First-principles data

## MgTmCsS₃ (Cmcm)
r2SCAN+rVV10 results
average net Bader charge per Cs atom: 0.83 e
average net Bader charge per Tm atom: 1.98 e
average net Bader charge per Mg atom: 1.66 e
average net Bader charge per S atom: -1.49 e

## Cu₃Ni₂Mg (P6/mmm)
r2SCAN results
average net Bader charge per Mg atom: 1.61 e
average net Bader charge per Ni atom: -0.50 e
average net Bader charge per Cu atom: -0.20 e

## NbAg₂F₈ (C2/m)
r2SCAN+rVV10 results
average net Bader charge per Ag atom: 1.09 e
average net Bader charge per Nb atom: 3.16 e
average net Bader charge per F atom: -0.67 e

## PdMnSr₄O₈ (Cmmm)
r2SCAN+U results
average net Bader charge per Sr atom: 1.60 e
average net Bader charge per Mn atom: 1.99 e
average net Bader charge per Pd atom: 1.50 e
average net Bader charge per O atom: -1.23 e

## ZnSrGe₃ (I4mm)
r2SCAN results
average net Bader charge per Sr atom: 1.42 e
average net Bader charge per Zn atom: 0.03 e
average net Bader charge per Ge atom: -0.48 e

## Pt₂PdSc₄ (R3̄m)
r2SCAN results
average net Bader charge per Sc atom: 1.60 e
average net Bader charge per Pd atom: -1.30 e
average net Bader charge per Pt atom: -2.54 e

## NiSbAs (P2/m)
r2SCAN results
average net Bader charge per Ni atom: -0.12 e
average net Bader charge per Sb atom: 0.27 e
average net Bader charge per As atom: -0.15 e

## Mn₂CoSe₄ (C2/m)
r2SCAN results
average net Bader charge per Co atom: 0.61 e
average net Bader charge per Mn atom: 1.16 e
average net Bader charge per Se atom: -0.73 e

## Pt₅YCa₄ (P4/mmm)
r2SCAN results
average net Bader charge per Ca atom: 1.37 e
average net Bader charge per Y atom: 1.77 e
average net Bader charge per Pt atom: -1.45 e

## CuLiI₂ (I4̄2d)
r2SCAN+rVV10 results
average net Bader charge per Li atom: 0.89 e
average net Bader charge per Cu atom: 0.38 e
average net Bader charge per I atom: -0.63 e

## Ga₃Cr₄Y₂N₃ (C2/c)
r2SCAN results
average net Bader charge per Y atom: 1.76 e
average net Bader charge per Cr atom: 1.00 e
average net Bader charge per Ga atom: -0.79 e
average net Bader charge per N atom: -1.71 e

## Rh₂LaGe₂ (P4/nmm)
r2SCAN results
average net Bader charge per La atom: 1.60 e
average net Bader charge per Rh atom: -0.81 e
average net Bader charge per Ge atom: 0.00 e

## Co3CdN (Pm-3m)
r2SCAN results
average net Bader charge per Co atom: 0.40 e
average net Bader charge per Cd atom: 0.17 e
average net Bader charge per N atom: -1.38 e

## FeBiEu₂O₇ (Imma)
r2SCAN+U results
average net Bader charge per Eu atom: 2.06 e
average net Bader charge per Bi atom: 2.60 e
average net Bader charge per Fe atom: 1.97 e
average net Bader charge per O atom: -1.24 e

## Cu₆BaTe₆Se (P2)
r2SCAN results
average net Bader charge per Ba atom: 1.42 e
average net Bader charge per Cu atom: 0.23 e
average net Bader charge per Te atom: -0.35 e
average net Bader charge per Se atom: -0.69 e

## NbF₅ (Pnma)
r2SCAN+rVV10 results
average net Bader charge per Nb atom: 3.14 e
average net Bader charge per F atom: -0.63 e

## WNBr₃ (P1̄)
r2SCAN+rVV10 results
average net Bader charge per W atom: 2.31 e
average net Bader charge per N atom: -1.08 e
average net Bader charge per Br atom: -0.41 e

## La4Y11S22 (C2/m)
r2SCAN results
average net Bader charge per La atom: 1.90 e
average net Bader charge per Y atom: 2.03 e
average net Bader charge per S atom: -1.36 e

## RbLuSe₂O₈ (P3̄)
r2SCAN results
average net Bader charge per Rb atom: 0.91 e
average net Bader charge per Lu atom: 2.33 e
average net Bader charge per Se atom: 3.03 e
average net Bader charge per O atom: -1.16 e

## TeCl₄ (C2/c)
r2SCAN+rVV10 results
average net Bader charge per Te atom: 1.86 e
average net Bader charge per Cl atom: -0.46 e

## Pt₂KRbO₄ (Amm2)
r2SCAN results
average net Bader charge per Rb atom: 0.86 e
average net Bader charge per K atom: 0.87 e
average net Bader charge per Pt atom: 1.04 e
average net Bader charge per O atom: -0.96 e

## Yb₃O₄Br (Cmcm)
r2SCAN results
average net Bader charge per Yb atom: 2.13 e
average net Bader charge per O atom: -1.40 e
average net Bader charge per Br atom: -0.79 e

## ZnRhSnS4 (Imma)
r2SCAN results
average net Bader charge per Zn atom: 0.92 e
average net Bader charge per Rh atom: 0.58 e
average net Bader charge per Sn atom: 1.60 e
average net Bader charge per S atom: -0.78 e

## AlPtMn₂ (I4̄m2)
r2SCAN results
average net Bader charge per Mn atom: 0.46 e
average net Bader charge per Pt atom: -2.46 e
average net Bader charge per Al atom: 1.54 e